DFT (PBEsol) gives a complex of zirconium at the aluminum position and a vacancy on the aluminum sublattice in AlN (lowest-energy structure on the migration pathway) (remark: a rival form or path lies close; not checked against measurements) a relaxation volume (charge state -2, electron reservoir at the VBM) of 9.5 Å³ and a relaxation volume ΔV$_{rel}$ of the -2 charge state, Fermi energy at the conduction band edge of -3.7 Å³. r2SCAN with HSE06 band edges predicts that a hydrogen interstitial defect in cubic La$_{2}$O$_{3}$ in Ia$\bar{3}$, no. 206 (each chemical potential set to the energy per atom of the pure element) (remark: a lower state may be missing; not checked against measurements) has a formation energy ΔE$_{f}$ with the Fermi level at the center of the bandgap of -0.19 eV and a ground-state defect charge for E$_{F}$ − E$_{V}$ = E$_{g}$/2 of 1 e. r2SCAN on r2SCAN+rVV10 geometries predicts that an O atom (bonded to C, and to Al and Ru of the surface) of intact adsorbed acetic acid on clean RuAl(110) slab (coverage 1.00 × 10¹⁴ cm⁻²) has a Bader effective charge of oxygen in the ground state of -1.29 e, a q$_{Bader}$(O) with the core hole (hole charge included) of -0.82 e and a Bader electrons gained by the adsorbate upon core-hole creation (overestimates the charge transfer) of 0.61. PBEsol + Boltzmann transport with a constant relaxation time gives Li2AgIn in F-43m (r2SCAN structure) (remark: the same calculation in r2SCAN missed its lab check on Hall coefficients for a constant mean free path) an initial slope dρ_H/dB of the ordinary Hall resistivity at 295 K (negative if electron-like) of 1.08 ×10⁻¹⁰ m³/C. r2SCAN meta-GGA gives the jump of one host Si atom into a neighboring Si vacancy in ZrSi2 in Cmcm (3.47 Å jump with fractional vector 0, 0.2, -0.5, from the 4c Si site whose nearest neighbor is Si at 2.39 Å to the 4c Si site whose nearest neighbor is Si at 2.60 Å) (remark: not checked against measurements) a migration barrier of 1.23 eV and a backward hop barrier of 1.68 eV. scalar-relativistic r2SCAN gives the isolated neutral Ba–Os diatomic system (energies in the center-of-mass system, collision at zero impact parameter, lowest state found) (remark: not checked against measurements) a closest-approach distance at 300 eV of 1.016 Å, a closest-approach distance at 1000 eV of 0.766 Å and a closest-approach distance at 3000 eV of 0.565 Å. CCSD(T)//PBE0-D3(BJ) predicts that the gas-phase reaction Lu(NEtMe)3 → Lu(NEtMe)2 + NEtMe (remark: not checked against measurements) has a bond dissociation enthalpy at 298 K of 354.3 kJ/mol. r2SCAN on r2SCAN+rVV10 geometries gives one Cl2 molecule in amorphous silicon oxycarbide with 9% C and no H (modelled as Si42C10O64) (at one cell's bottleneck, in a ring of 12 Si, 2 C and 10 O atoms, centred 2.88 Å from the nearest atom of the undisturbed glass, closest contact Cl to O 2.93 Å) (remark: not checked against measurements; the glass is a bond-switching model; for the intact gas, which may also react with the glass; the top is approximate, as no saddle converged) a bottleneck energy of the easiest permeation path through the glass, relative to the permeant in vacuum of 0.17 eV and an energy barrier for diffusion along the easiest path through the glass (highest point minus lowest-energy site) of 0.37 eV. PBEsol on HSE06 geometries predicts that sulfur at the oxygen position in InGaZnO$_{4}$ in P2/m, no. 10 (Ga and Zn ordered in rows, charge +3, spin 1/2, on the O site with 3 In and 1 Zn at a mean 2.12 Å, about C1 symmetry, nucleus: In with 6 O at 2.13 to 2.23 Å, 3.42 Å from the atom with the most spin) (remark: this charge is never the stable one; the isotropic part lacks core polarization) has a Fermi contact hyperfine parameter a of ¹¹⁵In of -49.9 MHz and an anisotropic ¹¹⁵In hyperfine interaction constant b (A∥ = a + 2b) of -1.00 MHz. HSE06-D3(BJ)//r2SCAN+rVV10 with a ωB97M-V cluster correction predicts that the reaction N-H* + MoCl5 → N-MoCl4* + HCl (first ligand exchange) on (0001) surface of β-Si$_{3}$N$_{4}$ covered by 6.0 NH$_{2}$ and 6.0 NH per nm² (1.50 nm² slab cell) (remark: r2SCAN+rVV10 missed its lab check on barriers; a lower path may exist) has an energy barrier measured from the adsorbed state of 0.22 eV, a transition state energy with respect to the isolated reactants of -1.23 eV and an E$_{b}$,rev from an intermediate state of 0.47 eV. r2SCAN+rVV10//rev-vdW-DF2 predicts that Si$_{3}$H$_{8}$* dissociation to SiH$_{3}$SiH$_{2}$SiH$_{2}$* and H* on NiSi(010) with mixed Ni/Si termination (indexed with b < a < c) (remark: the same calculation in rev-vdW-DF2 missed its lab check; an adsorbate has partly split; the barrier may be too low, as DFT didn't follow the whole path) has a reaction barrier measured from the adsorbed reactant of 0.34 eV. scalar-relativistic r2SCAN gives an isolated pair of neutral Al and Cd atoms (lowest electronic state found, positive if the Cd end is positive) a μ(R = 0.5 Å) of 1.08 D, a μ(R = 0.6 Å) of 2.14 D, a μ(R = 0.7 Å) of 2.39 D, a μ(R = 0.8 Å) of 0.47 D, a μ(R = 0.9 Å) of 0.75 D and a μ(R = 1 Å) of 0.05 D.